Task: estimate the BEEF-vdW result for Pt3Cu2Ga (No. 10).
Answer: average DOS within approximately ±0.4 eV of the Fermi level 0.395 states/eV per atom

Task: estimate the r2SCAN result for ZrNbMoN3 (No. 182).
Answer: average DOS within approximately ±0.4 eV of the Fermi level 0.303 states/eV per atom

Q: What does PBEsol give for La3Bi6SbAs2 (No. 12)?
A: The average DOS within approximately ±0.4 eV of the Fermi level is 0.546 states/eV per atom.

Q: What does r2SCAN+SOC give for Ta2Nb4C3N3 (No. 156)?
A: The average DOS within approximately ±0.4 eV of the Fermi level is 0.373 states/eV per atom.

Task: estimate the r2SCAN+D3(BJ)-ATM+SOC result for Hf3Nb5Ru4 (No. 139) (-2% uniaxial deformation along [001]).
Answer: average DOS within approximately ±0.4 eV of the Fermi level 0.718 states/eV per atom, strain-induced change in total energy 3.171 meV atom⁻¹ and longitudinal stress in uniaxial tension (+) or compression (−) -2.994 GPa

Task: estimate the r2SCAN result for TaW2N3 (R32).
Answer: average DOS within approximately ±0.4 eV of the Fermi level 0.448 states/eV per atom, modulus of rigidity (Hill average) 197.3 GPa, isotropic Young's modulus in the Voigt–Reuss–Hill (VRH) scheme 505.5 GPa, highest zone-center phonon frequency of the computed cell 557.1 cm^-1, mixing enthalpy with respect to P-6m2 WN and P-6m2 TaN -4.830 meV atom⁻¹ and Poisson's ratio from the Hill-averaged bulk and shear moduli 0.281

Q: What does vdW-DF-cx give for AgNi5 (No. 65)?
A: The average DOS within approximately ±0.4 eV of the Fermi level is 1.560 states/eV per atom, the spin polarization near the Fermi level is -55.98 % and the largest on-site spin moment is 0.552 μB.

Q: What does PBEsol give for Sn5Se7 (No. 12)?
A: The average DOS within approximately ±0.4 eV of the Fermi level is 0.313 states/eV per atom, the modulus of rigidity (Hill average) is 17.49 GPa, the isotropic Young's modulus in the Voigt–Reuss–Hill (VRH) scheme is 45.57 GPa, the Poisson's ratio from the Hill-averaged bulk and shear moduli is 0.303, the speed of sound (longitudinal, polycrystalline) is 3.185 km s⁻¹ and the vt (polycrystal) is 1.694 km s⁻¹.

Task: estimate the optB86b-vdW result for LuSiS (No. 129).
Answer: average DOS within approximately ±0.4 eV of the Fermi level 0.275 states/eV per atom

Q: What does HISS give for IrTeS2 (No. 12)?
A: The average DOS within approximately ±0.4 eV of the Fermi level is 0.220 states/eV per atom.

Q: What does PBEsol give for VCrNi8 (No. 83)?
A: The average DOS within approximately ±0.4 eV of the Fermi level is 1.346 states/eV per atom, the modulus of rigidity (Hill average) is 109.4 GPa, the isotropic Young's modulus in the Voigt–Reuss–Hill (VRH) scheme is 285.7 GPa, the highest zone-center phonon frequency of the computed cell is 285.1 cm^-1, the mixing enthalpy with respect to I4/m VNi4 and I4/m CrNi4 is -1.404 meV atom⁻¹ and the Poisson's ratio from the Hill-averaged bulk and shear moduli is 0.306.

Q: What does HSEsol give for LaFe2C2 (Fmmm)?
A: The average DOS within approximately ±0.4 eV of the Fermi level is 0.321 states/eV per atom.

Q: What does AM05 give for SrRhCoAs2 (I-4m2)?
A: The average DOS within approximately ±0.4 eV of the Fermi level is 0.765 states/eV per atom.

Q: What does mBEEF give for Nb2C (No. 164)?
A: The average DOS within approximately ±0.4 eV of the Fermi level is 0.436 states/eV per atom.

Q: What does optB86b-vdW give for Sc2Mn2NiRh3 (No. 69)?
A: The average DOS within approximately ±0.4 eV of the Fermi level is 0.510 states/eV per atom, the spin polarization near the Fermi level is 6.79 % and the largest on-site spin moment is 3.660 μB.

Q: What does r2SCAN give for Mg6NiPtPd4 (I4/mmm) (-0.8% uniaxial strain along [001])?
A: The average DOS within approximately ±0.4 eV of the Fermi level is 0.301 states/eV per atom, the strain-induced change in total energy is 0.254 meV atom⁻¹ and the longitudinal stress in uniaxial tension (+) or compression (−) is -0.454 GPa.

Task: estimate the LDA result for VMo3Cu4Al4 (I4mm) (at 16 GPa).
Answer: average DOS within approximately ±0.4 eV of the Fermi level 0.489 states/eV per atom

Task: estimate the SG4 result for Ti4ZrV3C4 (No. 160).
Answer: average DOS within approximately ±0.4 eV of the Fermi level 0.785 states/eV per atom

Task: estimate the BEEF-vdW result for Ca6Mg2Cu3Ag (I4mm).
Answer: average DOS within approximately ±0.4 eV of the Fermi level 0.752 states/eV per atom and mixing enthalpy with respect to P4/mmm Ca3MgAg2 and P4/mmm Ca3MgCu2 4.513 meV atom⁻¹

Q: What does WC give for TaWNb8 (P-1)?
A: The average DOS within approximately ±0.4 eV of the Fermi level is 1.251 states/eV per atom.

Task: estimate the PBEsol+D3(BJ) result for CdO (No. 225).
Answer: average DOS within approximately ±0.4 eV of the Fermi level 0.280 states/eV per atom

Q: What does mBEEF give for TiMo3Se2Te6 (No. 156) (-2% uniaxial deformation along [1-100])?
A: The average DOS within approximately ±0.4 eV of the Fermi level is 0.267 states/eV per atom.

Task: estimate the PBEsol result for TaW2B6 (No. 166).
Answer: average DOS within approximately ±0.4 eV of the Fermi level 0.330 states/eV per atom and highest zone-center phonon frequency of the computed cell 899.2 cm^-1

Q: What does vdW-DF3-opt1 give for Ta3Mo (No. 123)?
A: The average DOS within approximately ±0.4 eV of the Fermi level is 1.112 states/eV per atom.